## aluminium (Fm-3m, cubic), I–vacancy complex
RPBE on rescaled r2SCAN geometries results
remark: not checked against measurements; the small cell strains the interstitial, raising its energy
common logarithm of the vacancy content per matrix atom that puts half of the I in I–vacancy complexes at 100 °C: -43.5
common logarithm of the vacancy content per matrix atom that puts half of the I in I–vacancy complexes at 400 °C: -23.6
common logarithm of the vacancy content per matrix atom that puts half of the I in I–vacancy complexes at 800 °C: -14.4

## dititanium nitride (P4_2/mnm, tetragonal), I bound to the N vacancy
PBEsol on rescaled r2SCAN geometries results
remark: not checked against measurements; the lowest interstitial has a host atom off its site, which may take a high barrier to reach; in the undisturbed crystal it would dissolve less, bind to vacancies more strongly and perhaps move faster; the small cell strains the interstitial, raising its energy
common logarithm of the vacancy content per matrix atom that puts half of the I in I–vacancy complexes at 100 °C: -18.2
common logarithm of the vacancy content per matrix atom that puts half of the I in I–vacancy complexes at 400 °C: -10.3
common logarithm of the vacancy content per matrix atom that puts half of the I in I–vacancy complexes at 800 °C: -6.6